DFT results

Q: What does PET-OMat-S (machine-learned potential) give for a neutral Te-on-Se antisite defect in Ge4SSeTe2 (Pm) (32-atom supercell, elemental reference states) (remark: doubtful: it includes the strain energy of another functional's geometry)?
A: The defect formation energy is 0.3 eV.

Q: What does DFT-LDA give for a neutral Ti-on-Hf antisite defect (site 2 of 2) in hafnium zirconium titanium silicide (Hf2ZrTiSi8) (Pm) (24-atom supercell, elemental reference states)?
A: The defect formation energy is 0.1 eV.

Task: estimate the DFT (PBE) result for a neutral Al vacancy (site 1 of 4) in ordered AlAs0.75Sb0.25 (P3m1) (32-atom supercell, elemental reference states) (remark: doubtful: it includes the strain energy of another functional's geometry).
Answer: defect formation energy 3.1 eV

Q: What does DFT-LDA give for a neutral Ga-on-Al antisite defect (site 3 of 4) in gallium aluminum nitride (GaAl2N3) (P3m1) (48-atom supercell, elemental reference states) (remark: doubtful: it includes the strain energy of another functional's geometry)?
A: The defect formation energy is 1.8 eV.

Q: What does CHGNet 0.3.0 (machine-learned potential) give for neutral interstitial C in hexagonal graphite (C) (48-atom supercell, elemental reference states) (remark: doubtful: it includes the strain energy of another functional's geometry)?
A: The defect formation energy is 6.6 eV.

Task: estimate the PET-OMAD-S (machine-learned potential) result for a neutral Sn vacancy (site 2 of 4) in Sn4Ge2Se3Te3 (P3m1) (36-atom supercell, elemental reference states).
Answer: defect formation energy 0.6 eV

Q: What does DFT (PBEsol) give for a neutral Te-on-Se antisite defect in ordered CdSe0.5Te0.5 (P3m1) (36-atom supercell, elemental reference states) (remark: doubtful: it includes the strain energy of another functional's geometry)?
A: The defect formation energy is 0.1 eV.

Q: What does r2SCAN+D3(BJ)-ATM give for a neutral N vacancy in nitratine (NaNO3) (30-atom supercell, elemental reference states) (remark: doubtful: it includes the strain energy of another functional's geometry)?
A: The defect formation energy is 3.0 eV.

Task: estimate the DFT-LDA result for a neutral Si vacancy (next to 3 Ge and 1 Si) in ordered Ge0.25Si0.75 (P3m1) (Ge-rich limit, 36-atom supercell).
Answer: defect formation energy 2.6 eV

Q: What does r2SCAN meta-GGA give for a neutral Br-on-Cl antisite defect (site 1 of 2) in ordered RuCl1.5Br1.5 (Amm2) (32-atom supercell, elemental reference states) (remark: doubtful: it includes the strain energy of another functional's geometry)?
A: The defect formation energy is 0.3 eV.

Task: estimate the PET-MAD-S 1.6 (machine-learned potential) result for a neutral Sr vacancy in strontium iodide (SrI2) (Fm-3m) (Sr-rich limit, 24-atom supercell).
Answer: defect formation energy 7.0 eV

Q: What does r2SCAN meta-GGA give for neutral interstitial Zr in zirconium copper silicide (ZrCuSi2) (P4/nmm) (32-atom supercell, elemental reference states) (remark: doubtful: it includes the strain energy of another functional's geometry)?
A: The defect formation energy is 2.4 eV.

Task: estimate the PET-MAD-S 1.6 (machine-learned potential) result for a neutral Nb vacancy in δ′-NbN (N-rich limit, 36-atom supercell).
Answer: defect formation energy -0.9 eV

Q: What does MACE-MPA-0 (machine-learned potential) give for a neutral Ta vacancy in ferroelectric LiTaO3 (R3c) (40-atom cell, from the pure elements)?
A: The defect formation energy is 17.4 eV.

Task: estimate the DFT-LDA result for a neutral Nb vacancy in a sheet of niobium sulfide (NbS2) (S-rich limit, 36-atom supercell) (remark: doubtful: it includes the strain energy of another functional's geometry).
Answer: defect formation energy 3.2 eV

Task: estimate the PET-OMat-S (machine-learned potential) result for a neutral S vacancy in thallium bismuth sulfide (TlBiS2) (R-3m) (28-atom supercell, elemental reference states).
Answer: defect formation energy 1.9 eV

Task: estimate the PBE+D3(BJ) result for a neutral Se vacancy (site 1 of 2) in Mo2SSe2Te (P3m1) (+1.6% biaxial (0001) strain, 24-atom supercell, elemental reference states).
Answer: defect formation energy 3.3 eV

Q: What does optB88-vdW give for a neutral As vacancy (next to 2 Ga and 2 In) in InGa2As3 (Cm) (30-atom cell, from the pure elements) (remark: doubtful: it includes the strain energy of another functional's geometry)?
A: The defect formation energy is 2.3 eV.

Task: estimate the SevenNet-0 (machine-learned potential) result for a neutral O interstitial in Pt2Al3 (P-3m1) (under -0.8% of biaxial strain in the (0001) plane, 30-atom cell, Al-rich).
Answer: defect formation energy -0.7 eV

Task: estimate the r2SCAN meta-GGA result for a neutral Li vacancy in Li2SbNbO6 (R-3) (40-atom supercell, elemental reference states) (remark: doubtful: it includes the strain energy of another functional's geometry).
Answer: defect formation energy 5.5 eV

Q: What does PET-OMat-S (machine-learned potential) give for a neutral Se vacancy (site 1 of 2) in Hf2SSe2Te (P3m1) (24-atom cell, from the pure elements) (remark: doubtful: it includes the strain energy of another functional's geometry)?
A: The defect formation energy is 3.4 eV.

Q: What does PET-OMat-S (machine-learned potential) give for a neutral Te-on-Ga antisite defect in a sheet of gallium telluride (GaTe) (Ga-rich limit, 36-atom supercell)?
A: The defect formation energy is 2.7 eV.

Q: What does SevenNet-0 (machine-learned potential) give for a neutral Ga vacancy (site 2 of 2) in ordered In0.5Ga0.5N (P3m1) (+2.4% biaxial strain in the (0001) plane of the ordered structure, 32-atom supercell, referenced to the pure elements)?
A: The defect formation energy is 6.6 eV.

Task: estimate the MACE-MPA-0 (machine-learned potential) result for neutral interstitial Ag in hcp Ag (36-atom supercell, elemental reference states).
Answer: defect formation energy 3.2 eV

Task: estimate the RPBE result for a neutral C vacancy in Si5C (I-4m2) (Si-rich limit, 30-atom supercell) (remark: doubtful: it includes the strain energy of another functional's geometry).
Answer: defect formation energy 2.1 eV

Q: What does optB88-vdW give for neutral interstitial As in zinc-blende InAs (F-43m) (As-rich limit, 32-atom supercell) (remark: doubtful: it includes the strain energy of another functional's geometry)?
A: The defect formation energy is 3.3 eV.

Task: estimate the DFT (PBEsol) result for a neutral Ge vacancy in GeSi2 (Imm2) (Si-rich limit, 30-atom supercell).
Answer: defect formation energy 3.5 eV

Q: What does DFT (PBEsol) give for a neutral S vacancy (site 2 of 6) in cadmium mercury sulfide (Cd2HgS3) (P3m1) (36-atom supercell, elemental reference states)?
A: The defect formation energy is 1.6 eV.

Q: What does PBE+D3(BJ) give for a neutral Se-on-W antisite (site 2 of 4) in W4Se5Te3 (P3m1) (36-atom cell, from the pure elements)?
A: The defect formation energy is 3.5 eV.

Q: What does PBEsol+D3(BJ) give for the neutral F interstitial in stishovite (SiO2) (P4_2/mnm) (O-rich limit, 24-atom supercell) (remark: doubtful: it includes the strain energy of another functional's geometry)?
A: The defect formation energy is 4.9 eV.

Task: estimate the PET-OMat-S (machine-learned potential) result for a neutral Ag vacancy (site 2 of 3) in Ag3Li3Cl5Br (P3m1) (36-atom supercell, elemental reference states).
Answer: defect formation energy 0.1 eV

Q: What does DFT (PBE) give for a neutral Na vacancy in rock-salt NaCl (Fm-3m) (Na-rich limit, 32-atom supercell)?
A: The defect formation energy is 4.9 eV.